PbO-type FeTe
functional: LDA
remark: doubtful: it includes the strain energy of another functional's geometry
formation energy: -0.04 eV per atom

TaAg2KS4 [I-42m]
functional: PET-OMAD-S (machine-learned potential)
remark: doubtful: it relaxed to a cell whose proportions differ from the given one's by over 8%
formation energy: -0.70 eV per atom

CrCoS2I2, sheet
functional: GGA-PBEsol
formation energy: -0.50 eV per atom

PbTiSr2O6 [P4/mmm]
functional: GGA-PBEsol
formation energy: -2.46 eV per atom

CoRu2 [C2/c]
functional: optB88-vdW
formation energy: 0.06 eV per atom

Sc2LuLaO6 [P4/mmm]
functional: LAK
remark: doubtful: it includes the strain energy of another functional's geometry
formation energy: -3.46 eV per atom

Nb2TaC3 [Immm]
functional: GGA-PBEsol
formation energy: -0.66 eV per atom

RuMo [Pm-3m]
functional: PET-OMat-S (machine-learned potential)
formation energy: 0.34 eV per atom

GaInP2 [Pmc2_1]
functional: PBE+D3(BJ)+SOC
remark: doubtful: it includes the strain energy of another functional's geometry
formation energy: -0.27 eV per atom

Nb2MoN3 [P-3m1]
functional: PET-OMAD-S (machine-learned potential)
formation energy: -0.86 eV per atom

Zn2Cd2S3Se [P3m1]
functional: r²SCAN
formation energy: -0.85 eV per atom

AlInN2 [P-6m2]
functional: r²SCAN
formation energy: -0.45 eV per atom

MnSe2 [Pa-3], spins ferromagnetic
functional: LDA
remark: doubtful: it includes the strain energy of another functional's geometry
formation energy: -0.33 eV per atom

Nb3TaP4 [C2]
functional: WC
formation energy: -1.08 eV per atom

spinel CdAl2S4 [Fd-3m]
functional: r²SCAN
remark: doubtful: it includes the strain energy of another functional's geometry
formation energy: -1.16 eV per atom

Co8MoNb2Cu [P-4m2]
functional: GGA-PBE
formation energy: -0.02 eV per atom